Calculated properties

When RhCl3 on the Si-terminated RhSi(011) surface (MnP type, axes b < a < c) with a precoverage of 12.6 Si per nm² (supercell area of 1.58 nm²) is calculated with rev-vdW-DF2 (remark: the surface itself rearranges; the layer rearranges into a higher form than its reference, and a lower one may exist; it may split as it lands; the search may have missed a lower arrangement of the layer), the total net Bader charge summed over the adsorbate atoms is -2.40 e, the ΔWF on adsorption is 0.40 eV and the highest harmonic wavenumber of the adsorbate is 315 1/cm.